orthorhombic CrFeIr₂ in Pmm2, #25, neutral V(Cr) defect, 32 atoms/cell
functional: PBEsol
remark: doubtful: the cells may be in different spin or electronic states, so their differences needn't come from the stated change
mean density of states in a window of roughly ±0.4 eV centred on E_F: 0.934 states/eV per atom

tetragonal CsRu₂As₂ in I4/mmm, #139, neutral Oᵢ defect, 25 atoms/cell
functional: HSEsol
mean density of states in a window of roughly ±0.4 eV centred on E_F: 0.465 states/eV per atom

orthorhombic Au₂Cu₃Zn₃ in Pmmm, #47
functional: r2SCAN
mean density of states in a window of roughly ±0.4 eV centred on E_F: 0.270 states/eV per atom

tetragonal Y₅Si₃ in I4/mcm, #140, neutral Nᵢ defect, 32 atoms/cell
functional: rMS-RPBEl
mean density of states in a window of roughly ±0.4 eV centred on E_F: 0.930 states/eV per atom

tetragonal Pt₉CuSn₂ in P4/mmm, #123
functional: LDA
mean density of states in a window of roughly ±0.4 eV centred on E_F: 0.765 states/eV per atom

Fe2Co3Pd3 in P3m1, Li substituting for Pd (next to 6 Co and 6 Pd), 16.7% Li
functional: HISS
mean density of states in a window of roughly ±0.4 eV centred on E_F: 0.296 states/eV per atom
near-E_F spin polarization: -31.85 %
net spin magnetic moment per cell: 26.92 Bohr magnetons
maximum local spin moment: 3.476 Bohr magnetons

trigonal Ca₃PdGa₃Ge₂ in P31m, #157
functional: LDA
mean density of states in a window of roughly ±0.4 eV centred on E_F: 0.369 states/eV per atom

tetragonal Yb₂Pd₂In in P4/mbm, #127, neutral V(Yb) defect, 40 atoms/cell
functional: PBEsol
remark: doubtful: the average over energy may be far from the value at the Fermi level itself, and can even change the other way
mean density of states in a window of roughly ±0.4 eV centred on E_F: 5.013 states/eV per atom

trigonal Ti₂TaAlC₂ in P3̄m1, #164
functional: rev-vdW-DF2
mean density of states in a window of roughly ±0.4 eV centred on E_F: 0.346 states/eV per atom

orthorhombic RuFeP₂ in Pmc2₁, #26
functional: r2SCAN
mean density of states in a window of roughly ±0.4 eV centred on E_F: 0.313 states/eV per atom
near-E_F spin polarization: -43.64 %
maximum local spin moment: 0.486 Bohr magnetons

Hf3TiSe4Te4 in P3m1, neutral Ti-on-Te antisite (site 2 of 4), 36-atom cell
functional: optB88-vdW
mean density of states in a window of roughly ±0.4 eV centred on E_F: 0.470 states/eV per atom

tetragonal V₂MnCo₉ in P4/mmm, #123
functional: r2SCAN
remark: doubtful
mean density of states in a window of roughly ±0.4 eV centred on E_F: 0.845 states/eV per atom
near-E_F spin polarization: -53.08 %
maximum local spin moment: 3.133 Bohr magnetons

tetragonal Mg₄IrZn in I4/mcm, #140, Cu(Ir) defect, site fraction 1/8
functional: TM
mean density of states in a window of roughly ±0.4 eV centred on E_F: 0.405 states/eV per atom

tetragonal Y₃Ru₂Ni in P4/mmm, #123, neutral V(Y) defect (14-fold site), 24 atoms/cell
functional: HSE06
mean density of states in a window of roughly ±0.4 eV centred on E_F: 0.494 states/eV per atom

PdNiGe in P4/nmm, Cd substituting for Ge, 1 in 8
functional: PBEsol
mean density of states in a window of roughly ±0.4 eV centred on E_F: 0.279 states/eV per atom

tetragonal CaCo₂B₂N in I4/mmm, #139
functional: PBEsol
mean density of states in a window of roughly ±0.4 eV centred on E_F: 0.701 states/eV per atom
near-E_F spin polarization: -15.82 %
maximum local spin moment: 0.174 Bohr magnetons

triclinic La₆BiAs₃Te₂ in P1̄, #2, K(La) defect (next to 3 As, 2 Bi and 1 Te), site fraction 1/18
functional: HSE06
mean density of states in a window of roughly ±0.4 eV centred on E_F: 0.243 states/eV per atom

BaNb4O6 in P4/mmm, Pb substituting for Nb (5-fold site), 1 in 16
functional: PBEsol
mean density of states in a window of roughly ±0.4 eV centred on E_F: 0.245 states/eV per atom

rhombohedral Ti₃Ni₄ in R3̄, #148, Cr(Ti) defect, site fraction 1/12
functional: r2SCAN+rVV10
mean density of states in a window of roughly ±0.4 eV centred on E_F: 0.757 states/eV per atom
near-E_F spin polarization: 0.73 %
net spin magnetic moment per cell: 3.216 Bohr magnetons
maximum local spin moment: 3.047 Bohr magnetons

hexagonal Pd₆Ge₂S in P6̄2m, #189
functional: OFR2
mean density of states in a window of roughly ±0.4 eV centred on E_F: 0.374 states/eV per atom

rhombohedral RhCo₂NiAl₄ in R3̄m, #166, Pb(Al) defect (8-fold site), 25% Pb doping
functional: vdW-DF2
mean density of states in a window of roughly ±0.4 eV centred on E_F: 0.649 states/eV per atom
near-E_F spin polarization: -10.48 %
net spin magnetic moment per cell: 0.899 Bohr magnetons
maximum local spin moment: 0.419 Bohr magnetons

tetragonal MgSn₃ in I4/mmm, #139, neutral V(Mg) defect, 32 atoms/cell
functional: HSE06
mean density of states in a window of roughly ±0.4 eV centred on E_F: 0.466 states/eV per atom

cubic TiRh₃ in Pm3̄m, #221, Bi(Ti) defect, site fraction 1/8
functional: MS0
mean density of states in a window of roughly ±0.4 eV centred on E_F: 0.734 states/eV per atom

trigonal K₂NbCl₆ in P3̄m1, #164, neutral Nbᵢ defect, 27 atoms/cell
functional: optB88-vdW
mean density of states in a window of roughly ±0.4 eV centred on E_F: 0.569 states/eV per atom